At the r2SCAN level, CaZrSe3 (P6/mmm) shows a crystal density of 3.59 g/cc, an E_hull (compound itself excluded from the hull) of 232 meV/atom, a cohesive energy of the solid of 4.72 eV/atom and an electronic density of states at the Fermi level N(E_F) of 0.02 per eV per atom.